Simulation summary

Ru(0001) surface with a 1/4 ML p(2×2) oxygen adlayer in hcp hollow sites, reacted XeF2 (split into Xe (on Ru) and 2 × F (on Ru)), coverage 0.99 per nm² / r²SCAN on r²SCAN+rVV10 geometries (remark: other products may be lower) / work function Φ of the adsorbate/substrate system 5.43 eV